{"formula": "hexagonal 2H-MoS₂ (P63/mmc) with S sites 2.08% occupied by N (7.7×10²⁰ dopants/cm³)", "case": "ordered uncharged dopants in a bulk layered crystal, r2SCAN+rVV10-optimized lattice of the undoped material, spin-orbit effects ignored", "xc": "r2SCAN on r2SCAN+rVV10 geometries", "remark": "the same calculation in HSE06 missed its lab check", "computed Δ(E_C − E_V) on doping for the host-like band edges [eV]": -0.103}
{"formula": "Si₃Ge (P-4m2) with a substitutional N concentration of 1.9×10²⁰/cm³ (1.56% of Ge lattice sites)", "case": "ordered alloy host, neutral dopants in a periodic supercell, lattice fixed at undoped r2SCAN values, C_s site, without spin-orbit coupling", "xc": "r2SCAN", "remark": "not checked against measurements; another form is close in energy, and other methods may prefer it; other states lie between the host-like edges", "computed Δ(E_C − E_V) on doping for the host-like band edges [eV]": -0.003}